Crystal, Case, Theory, Thickness between the outermost atoms [Å], Average outward displacement of the defect's nearest neighbors [Å], Largest host-atom relaxation distance [Å]
BiSbTe3, "neutral Te-on-Sb antisite in a sheet, 20-atom cell", DFT (PBEsol), 7.538, 0.078, 0.339